According to HSE06, interstitial O near the interface of amorphous HfO2 on amorphous Al2O3 (0.9 Å into the amorphous Al2O3 from interface 2, bonded to 2 O at charge +2, bonded to 2 Al + 2 Hf at charge -2) (remark: one site in one model; a metastable level; includes a wider rearrangement of the stack; the defect moves or rebonds away from this site; not converged with the cell's size; this method missed its lab check; includes rebonding) has an E − E_V of amorphous HfO2 for the vertical 0 → -1 transition of 5.60 eV, an E_rel (q: 0 → -1, after the vertical transition) of 3.68 eV and a mass-weighted distortion ΔQ (0/-1) of 5.2 amu^½ Å.